amorphous GeS2, reaction S-S + HCl → S-Cl + H-S of one molecule with one S-S bond, at one 2.06 Å bond picked as typical, with the attacked S bonded to 1 S and 1 Ge, and the leaving S to 1 S and 1 Ge at an angle of 95° to the bond, before the molecule comes
functional: r2SCAN+rVV10
remark: a learned potential made the glass
net charge on the attacked S by Bader partitioning: -0.32 e
q_Bader(leaving S): -0.32 e